r2SCAN meta-GGA gives the (010) facet of MoRhP (Pnma) (3.9 Å thick film) a workfunction of 4.40 eV.

HSE06+D3(BJ) predicts that a Li-for-Se substitution (site 1 of 2) in epsilon-GaSe (site fraction 1/16) (remark: doubtful: it includes the strain energy of another functional's geometry) has an energy of substitution of 2.33 eV.

DFT-LDA gives the (001) facet of In₂HfCl₂Br₄ (C2/m) (11.9 Å thick film) an E_vac − E_VBM of 6.72 eV.

EAM (force field) gives Co₃Pt₄Ni (I4/mmm) a bulk modulus B of 230 GPa.